With PET-OMAD-S (machine-learned potential), we obtain for MoN<sub>3</sub>Zr<sub>2</sub> (P-3m1) a lowest ω<sub>opt</sub>(Γ) (< 0 if imaginary) of 144.1 cm-1.
With MACE-MPA-0 (machine-learned potential), we obtain for N<sub>2</sub>WZr (P-3m1) a lowest ω<sub>opt</sub>(Γ) (< 0 if imaginary) of 104.8 cm-1.